diamond cubic Si [Fd-3m], N on Si's site, charge 0, C3v symmetry by HSE06 at r2SCAN's lattice => ⟨d(N–Si)⟩ (defect N, 3 neighbors, 64-site cell, 1 k-point) 1.849 Å